Computed values

Crystal, Symmetry, System, Functional, Remark, Result, lab value
Al2GaIn2P5, R3m, -, PET-MAD-S 1.6 (machine-learned potential), -, B_0 73 GPa, -
HfLa2MgO6, C2/m, -, PBEsol, -, volume 12.9 Å³ per atom, -
Au2HfTi, P4mm, -, r2SCAN, -, "N(E) within ~0.2 eV of E_F 0.489 states/eV per atom; average band velocity magnitude at E_F 4.609 10⁵ m/s; orientationally averaged unscreened plasma frequency 4.114 eV; bare in-plane plasma frequency ω_p,ab 4.438 eV; ω_p ∥ c 3.373 eV; mean ρ_0 × λ over crystal directions 14.68 10⁻¹⁶ Ω m²", -
Ga4In2P3Sb3, P3m1, at the lattice parameters of In2Ga4As3Sb3, PBEsol, -, lowest zone-center optical phonon frequency (negative if imaginary) 30.32 cm^-1, -
C, Fd-3m, "(110) biaxial strain, ε = +1.5%", r2SCAN, -, lowest zone-center optical phonon frequency (negative if imaginary) 1267 cm^-1; average ε_∞ 5.835; directionally averaged long-wavelength refractive index 2.416, "unstrained C (diamond, Fd-3m): electronic permittivity 5.66 (square of optical refractive index), refractive index 2.418 (at 589 nm, mean value)"
HfRuRhGa, F-43m, +1.5% biaxial strain in the (001) plane, r2SCAN, -, volume 15.4 Å³ per atom, -
Sc3BiSeTe5, Cm, -2% biaxial strain in the (100) plane, M05-2X, -, calculated smallest direct gap 3.518 eV, -
In3NO3, R-3m, -, PET-OMAD-S (machine-learned potential), -, volume 13.7 Å³ per atom, -
CdMgO2, R3m, under 4 GPa, LDA, without LO-TO splitting, top zone-centre optical mode 604 cm^-1, -
O12Pb2Y5, C2/m, -, PBEsol, -, N(E) within ~0.4 eV of E_F 0.758 states/eV per atom; isotropic shear modulus μ (Hill approximation) 51.18 GPa; VRH Young's modulus 136.7 GPa; Voigt-Reuss-Hill Poisson ratio ν_VRH 0.336; aggregate compressional wave velocity V_P 5.618 km s⁻¹; polycrystalline transverse sound velocity 2.794 km s⁻¹, -
BiBr3, C2/m, -, rVV10, -, lowest zone-center optical phonon frequency (negative if imaginary) 33.32 cm^-1, -
CdS, R3m, -, GW (G0W0 from r²SCAN), -, calculated E_gap 2.07 eV, "CdS (hexagonal, P63mc): band gap 2.42 eV"
CPbSi6, P-42m, -, MACE-MPA-0 (machine-learned potential), doubtful: it relaxed to a cell whose proportions differ from the given one's by over 8%, volume 19.1 Å³ per atom, -
Bi2KMg4Sb, P4/mmm, +1.6% [001] uniaxial strain, HSE06, -, calculated smallest direct gap 1.326 eV; E_strain 0.803 meV atom⁻¹; uniaxial stress σ (positive in tension) 0.502 GPa, -
Ge7S2Se2Te3, R-3m, -, LDA, -, calculated smallest direct gap 0.246 eV, -
antifluorite K2O, Fm-3m, -, r2SCAN, doubtful: two programs disagree under PBEsol, "orientation-averaged phonon thermal conductivity at 300 K 3.944 W/(m K); κ_l,avg (300 K, no isotope scattering) 3.958 W/(m K)", -
Li2RbSb, R-3m, -, PBEsol+D3(BJ), -, volume 26.9 Å³ per atom, -
Pt7Sb, Fm-3m, -, r2SCAN, -, volume 15.9 Å³ per atom, -
BiLaO6Ru, P312, -, PBEsol, -, magnetic moment 0.22 Bohr magnetons per atom, -
As4B2Ga3Sb, R3m, -, HSE06, -, calculated E_gap 0.00 eV, -
BeMgTe3Zn, P3m1, -, r2SCAN, -, volume 28.2 Å³ per atom, -
S2V, R3m, -2.4% [1-100] uniaxial strain, r²SCAN+D3(BJ), -, lowest zone-center optical phonon frequency (negative if imaginary) 218.4 cm^-1, -
Al2Hf3Zn, P4/mmm, -, optPBE-vdW, -, heat of formation -0.29 eV atom⁻¹, -
CoIrMoW, Pmmm, at the lattice parameters of WMoIrPt, r2SCAN, -, N(E) within ~0.2 eV of E_F 0.693 states/eV per atom; average band velocity magnitude at E_F 4.716 10⁵ m/s; spin polarisation near the Fermi level -26.73 %; largest local spin magnetic moment μ_spin 1.200 μ_B, -